Calculated properties

| Formula | Symmetry | Case | Method | Remark | Result |
|---|---|---|---|---|---|
| Sr2OI2 | Cmmm | - | LDA (VWN) | - | calculated direct band gap 2.451 eV |
| Sn3Cs4S3 | Fmm2 | - | SCAN | doubtful | electronic DOS in a window of about ±0.2 eV centered on the Fermi energy 0.305 states/eV per atom |
| Cu10ScSr | P6/mmm | under uniaxial strain of -3% in the [0001] direction | PET-OMat-S (machine-learned potential) | - | volume per atom 15 A^3/atom |
| zinc-blende CuCl | - | (110) plane strained biaxially by +0.75% | PBE+D3(BJ) | - | wavenumber of the lowest-lying optical phonon at the Brillouin zone centre (negative if imaginary) 155.9 cm-1 |
| WMoS4 | P-6m2 | +3.6% shear strain between [1-100] and [0001] | GFN1-xTB (tight binding) | doubtful: it relaxed to a cell whose proportions differ from the given one's by over 8% | conduction-band effective mass 0.85 m_e |
| Ba2ScTaO6 | Pmm2 | -3% biaxial strain in the (010) plane, other dimensions held | MACE-MPA-0 (machine-learned potential) | - | E_strain 30.85 meV per atom; average in-plane normal stress (+ tensile, − compressive) -12.72 GPa |
| w-AlN | - | under uniaxial strain of -1.5% in the [11-20] direction | r²SCAN | - | hole effective mass m_h* harmonically averaged over directions 0.742 m_e |
| AlLuGa2O6 | R3 | - | GGA-PBEsol | - | ρ_calc 7.175 g/cm³; avg. NN distance r_NN 1.932 Å; a-axis lattice constant 5.081 Å; length of lattice vector c 13.58 Å; mean distance between the lutetium site and the 6 closest atoms 2.203 Å |
| In4P3Cl3 | P-1 | - | optB88-vdW | - | wavenumber of the lowest-lying optical phonon at the Brillouin zone centre (negative if imaginary) 26.08 cm-1 |
| SnMgO2 | P21/m | under uniaxial strain of +0.5% in the [010] direction | LAK | - | conduction-band effective mass 0.68 m_e |
| InSc2YN4 | I-4m2 | +2% biaxial strain parallel to (001), zero out-of-plane strain | GGA-PBE | - | E_strain 11.78 meV per atom; average in-plane normal stress (+ tensile, − compressive) 7.188 GPa |
| OsZrSr3O7 | I4mm | - | GGA-PBEsol | - | magnetization M 0.0 Bohr magnetons per atom |